Computed values

formula  system  method  remark  result
clean 2×1-reconstructed Si(001) surface  band of the Sn-H stretch of SnH bonded to three Si (one mode per cell) at the reacting site after the step AsH3(g) → AsH2* + H* (at the two atoms of one dimer (bare Si and bare Sn)), slab model with a cell area of 2.4 nm²  rev-vdW-DF2  the product may have lower forms  wave number (harmonic) 1783 cm^-1
hydroxylated monoclinic HfO2(-111) with terminal and bridging OH densities of 2.3 and 2.3 nm⁻² respectively  band of the antisymmetric C-H stretch of CH3 bonded to C (2 modes per cell) at the reacting site after the step O-H* + Ru(EtCp)(dmpd) → O-Ru(EtCp)* + Hdmpd (dmpd = 2,4-dimethylpentadienyl), slab model with a cell area of 1.3 nm²  rev-vdW-DF2  such values missed their lab check in r2SCAN+rVV10; the product may have lower forms  harmonic vibrational frequency (intensity-weighted average) 3002 cm^-1
amorphous SiO2 surface with 4.1 OH groups per nm²  band of the antisymmetric Si-C stretch of CH3 bonded to Si (mixed with the skeletal bend at Si bonded to two C and two O; rock of CH3 bonded to Si; one mode per cell) at the reacting site after the step O-H* + SiMe3(OEt) → O-SiMe2(OEt)* + CH4, slab model with a cell area of 1.5 nm²  r²SCAN+rVV10  such values missed their lab check in r2SCAN+rVV10; one small patch, and a learned potential made the glass; the product may have lower forms  wave number (harmonic) 823 cm^-1; harmonic vibrational frequency upon H-to-D isotopic substitution 739 cm^-1